NbPd, (101) film, ~9 Å slab cut parallel to the {111} planes of the cubic parent structure; hybrid DFT (HSE06); density of states within about 0.2 eV of the Fermi level: 0.633 states/eV per atom
BaCaZn, (110) film, ca. 11 Å thick, outermost barium exchanged for lanthanum; DFT (PBEsol); density of states within about 0.2 eV of the Fermi level: 1.203 states/eV per atom
Sc₂HfGa, (110) film, ≈9-Å-thick layer, indices in the ordered crystal's lattice basis; vdW-DF3-opt2; density of states within about 0.2 eV of the Fermi level: 1.255 states/eV per atom
TiHfCN [P4/mmm], (110) face, 11.0 Å thick film; BLYP; density of states within about 0.2 eV of the Fermi level: 0.262 states/eV per atom
Nb2WMo8 [C2/m], (110) surface, 9.3 Å film; r2SCAN+SOC; density of states within about 0.2 eV of the Fermi level: 0.802 states/eV per atom
Fe₁₀Si [C2/m], (100) face, 9.9 Å thick film; DFT (PBEsol); density of states within about 0.2 eV of the Fermi level: 0.984 states/eV per atom; spin polarisation near the Fermi level: -14.05 %; largest spin moment on one atom: 2.859 μB
SrPtAs [I4₁md], (100) face, 12.8 Å thick film; DFT (PBEsol) (remark: doubtful); density of states within about 0.2 eV of the Fermi level: 0.423 states/eV per atom
Ag2Zn3Ga2 [C2/m], (100) surface, 8.6 Å film; hybrid DFT (HSE06) (remark: doubtful); density of states within about 0.2 eV of the Fermi level: 0.262 states/eV per atom